According to RPBE//r2SCAN+rVV10, the etch step *RuO2 + *Cl → RuO2Cl(g) (the Ru is an adatom, and takes Cl from the terrace) on Ru(0001) with 1.0 Cl/nm² on the terrace (surface unit cell of 1.01 nm²) (remark: not checked against measurements) has a reaction energy with the product kept adsorbed in its lowest-energy geometry found of 0.42 eV.
According to rev-vdW-DF2, *CH3C(CH3)N + *O → *CH3C(CH2)N + *OH on Mo(111) (remark: not checked against measurements) has a surface reaction energy ΔE, each adsorbate in its own cell of 0.11 eV.